Within r²SCAN+rVV10, the reaction O-H* + MoOF4 → O-MoOF3* + HF at a full inhibitor layer of bis(dimethylamino)dimethylsilane (bound by SiMe2(NMe2)2 + H* → SiC4H12N* + C2H7N; 2.1 per nm²) on amorphous SiO2 with 4.1 OH per nm² (1.45 nm² cell) (remark: one patch of a glass that a learned potential made; the slab has a lower form) is found to have a reacting H-F distance at the transition state of 1.42 Å, a reacting Mo-O distance at the transition state of 2.03 Å, a reacting O-H distance at the transition state (shortest of 3) of 1.05 Å, a reacting O-H distance at the transition state (longest of 3) of 1.41 Å and a reacting Mo-F distance at the transition state of 2.08 Å.